- CH3CH(CH3)OH adsorbed on Rh(111) with a precoverage of 3.0 PF3 nm⁻², slab area 1.01 × 10⁻¹⁴ cm² per cell: rev-vdW-DF2 q_ads (Bader) 0.11 e, Δφ on adsorption -0.69 eV, upper end of the adsorbate's harmonic vibrational spectrum 3523 cm-1
- V_O at the 180° domain wall parallel to (100) in the polar orthorhombic Pca2₁ phase of HfO2, tetragonal mode preserved across the wall, polar layers in registry, charge state 0, defect at (0.25, 0.25, 0.25) in the nonpolar parent cell, 4-fold coordinated O site, one defect per 51 Å² of wall: LDA on r2SCAN+rVV10 geometries (remark: not checked against measurements) magnitude of the defect energy difference between the two domains 0.002 eV
- monoclinic zirconium dioxide, (Si_{Zr}–Nb_{Zr}) defect complex, charge state -1, C1 symmetry: PBEsol at r2SCAN's lattice mean Si–O distance (defect Si to 4 O neighbours) 1.691 Å
- interstitial H in non-crystalline Ga-Zn oxide of metal ratio Ga:Zn = 1:5, 150-atom model no. 1, EF = E_CBM, chemical potential from ½H2: HISS (remark: a learned potential made the glass; the activation energy is too high, to judge by measurements; the highest saddle's energy is only estimated) combined formation (lowest) and long-range migration energy, E_f + Eb, in the +1 charge state 0.95 eV